Computed values

r2SCAN ΔSCF predicts that a pair made of a N atom occupying an O lattice site and a Ti atom occupying a Hf lattice site (N_O–Ti_Hf) in hafnium zirconium oxide (HfZrO4) (space group Pc) (polar orthorhombic phase, Hf and Zr in alternate (001) planes, charge +3, on the O site with 2 Hf at 2.04 to 2.13 Å and 1 Zr at 2.17 Å, atom: N with 2 O at 1.45 Å, 1 Ti at 1.98 Å and 1 Hf at 2.35 Å, part of the defect) (remark: such values missed their lab check) has a N 1s core-level binding energy shift relative to substitutional N on the O site in charge state -1 of 6.43 eV, an initial-state component of the N 1s XPS chemical shift, referenced to nitrogen substituting for oxygen in the -1 charge state of 5.93 eV and a core-hole screening contribution to the N 1s binding-energy shift with respect to substitutional N_O with charge -1 of 0.50 eV.
HSE06 gives a pair made of a Ge atom occupying an Al lattice site and a Hf atom occupying an Al lattice site (Ge_Al–Hf_Al) in α-Al2O3 (space group R-3c) (charge -1, spin 1/2, about C3 symmetry, nucleus: O with 4 Al at 1.86 to 1.98 Å, 3.02 Å from the atom with the most spin, mean of 3 alike) a smallest-magnitude principal value of the ¹⁷O hyperfine tensor of -18.5 MHz, a ¹⁷O HFC principal value A_ii (second largest in magnitude) of -18.6 MHz, a ¹⁷O A-tensor eigenvalue of largest magnitude of -26.3 MHz and a core-polarisation term of the isotropic ¹⁷O HFCC of 1.53 MHz.
HSE06-D3(BJ)//r2SCAN+rVV10 predicts that the reaction Ga* + F* + CH3SH(g) → Ga(SCH3)* + HF(g) at a top Ga atom (originally bonded to 5 F) on GaF3(01-12) (5-fold-coordinated site) (2.01 nm² cell) (remark: not checked against measurements) has a reaction energy of the ligand's uptake of -0.34 eV.
HSE06 on r2SCAN geometries gives amorphous Y2O3 with one added Mo atom (Fermi level at mid-gap) (remark: not checked against measurements; a learned potential made the glass) a most stable charge state of 4 e.
r2SCAN+rVV10 predicts that the reaction Sn* + 4 F* + 4 H2(g) → Sn vacancy + SnH4(g) + 4 HF(g) at a top Sn atom (originally bonded to 6 F) on SnF4 (001) surface (1.65 nm² cell) (remark: this method missed its lab check on which materials etch) has an overall reaction energy, normalised to the number of atoms removed of 6.12 eV.
r2SCAN+rVV10 gives the band of the Ga-O stretch of OH bonded to Ga (the lower in wavenumber of 2 such; one mode per cell) at the reacting site before the step O-H* + O-ZnEt* → (O)2Zn* + C2H6 (earlier: ZnEt2 binds at O-H and loses Et as C2H6) on OH-terminated amorphous InGaZnO4 (6.9 OH nm⁻²) (1.2 nm² cell) (remark: not checked against measurements; one small patch, and a learned potential made the glass) an integrated IR absorption intensity per cell, polarised along the surface normal of 19 km/mol.
PBEsol on r2SCAN geometries predicts that a vanadium atom occupying a Mo lattice site in molybdenum silicide (MoSi2) (space group I4/mmm) (rich limits set by the pure elements or spontaneous vacancies, ignoring other compounds) (remark: not checked against measurements; may not be converged with the cell's size) has a defect formation energy of dissolved V, Mo-rich chemical potentials, bulk V reference of 0.15 eV and a defect formation energy of dissolved V, Si-rich chemical potentials, bulk V reference of -1.65 eV.
HISS gives V_O defect in the interface region of a-La2O3 on a-SiO2 (1.6 Å into the amorphous SiO2 from interface 1, at a site bonded to 2 Si) (remark: one site in one model; a metastable level in HSE06; the defect moves or rebonds away from this site; a nearby site is lower; a lower state of another sort isn't counted; not converged with the cell's size; the same calculation in HSE06 missed its lab check) a +2/+1 trap level above the valence band edge of amorphous La2O3 of 4.88 eV.
r2SCAN on HSE06 geometries gives a pair made of In on a lattice site and Se on a lattice site (In_Si–Se_Si) in Si-I (charge 0, spin 1/2, about C3v symmetry, nucleus: In with 3 Si at 2.51 Å and 1 Se at 2.74 Å, part of the defect, 4.12 Å from the atom with the most spin) (remark: probably depends on the cell's size) a Voronoi spin population of the atom of 0.016 electrons.
PBEsol gives an uncharged 180° domain wall in an SnS-type monolayer of PbGeSe2 (Ge and Se above, Pb and Se below) (started on a row with a lower metal, two walls per 10 cells) (remark: not checked against measurements; the wall may be at a saddle, and functionals differ widely) a σ_DW (negative if stripe domains are more stable) of 35.97 meV/Å, a domain wall thickness from the maximum gradient between adjacent rows of 4.5 Å and a ratio of the peak polar displacement between domain walls to that of the monodomain layer of 1.01.
RPBE-D3//r2SCAN+rVV10 predicts that SiMe3(NMe2) adsorbed on amorphous Ta2O5 with 4.7 OH per nm² (coverage 0.79 per nm², reacted: SiC5H16N (with H from the surface, unbound)) (remark: not checked against measurements; one small patch, and a learned potential made the glass; the surface is metastable, as it has a lower form; other products may be lower) has an energy of reactive adsorption from the gas phase, negative for exothermic adsorption of -1.51 eV.
RPBE//rev-vdW-DF2 predicts that the reaction Ru(hfac)2(CO)2* + O* → Ru(hfac)(CO)2* + CF3C(O)2CHC(CF3)O* on Ru(0001) precovered with 5.0 O per nm² (1.59 nm² cell, hfac: hexafluoroacetylacetonate) (remark: only an estimate, as no saddle converged; the clean surface's cell may differ in width; the clean surface's value is doubtful; it binds differently on the clean surface) has a change in transition-state energy from the clean surface, with both energies relative to the gas of 1.93 eV.
r2SCAN predicts that an O atom (bonded to 3 Ga; 2.33 Å from the defect) at an O vacancy (charge +2; the missing O was bonded to 3 Ga; nearest metals Ga at 1.8 Å, Ga at 2.3 Å, Ga at 2.4 Å, Ga at 2.5 Å and In at 3.5 Å) in amorphous indium-gallium oxide (1:5 In:Ga) (remark: not checked against measurements; a learned potential made the glass; without the cell's charged background, about 0.2 eV higher per unit of positive charge; with the core hole its sign may differ) has an O 1s binding energy shift in the initial-state approximation, relative to the O mean in the pristine film of 0.42 eV and an initial-state O 1s core-level binding energy shift relative to the same atom in the defect-free structure of 0.55 eV.
HISS gives boron substituted for carbon near the interface of SiO2 with the (11-20) face of 4H-SiC (2.2 Å into the 4H-SiC from interface 1) (remark: one site in one model; shallow levels aren't counted; includes a wider rearrangement of the stack) an equilibrium charge state for E_F = E_VBM of 4H-SiC of 3 e and a q at E_F = E_CBM (4H-SiC) of -1 e.
harmonic transition-state theory on RPBE//rev-vdW-DF2 gives the reaction Ni(EtCp)2* → Ni(cyclo[C(CHCH3)CHCHCHCH])(EtCp)* + H* on Ni/Si-terminated NiSi(111) precovered with 2.6 H per nm² (1.54 nm² cell) (remark: any barrier to entering the layer is left out; may be too fast, as any rise to the separated fragments isn't counted) a log₁₀ of the reaction probability per gas-surface collision at 300 °C, without blocking by the layer of -12.5.
HSE06 on r2SCAN+rVV10 geometries predicts that zinc blende Al0.75Sc0.25N with Zn on 2.08% of the cation sites and Zr on 2.08% of the cation sites (stress-free, one quasi-random Al34Sc12ZrZnN48 cell) (remark: this method missed its lab check) has a theoretical bandgap energy (counting any defect levels) of 3.53 eV.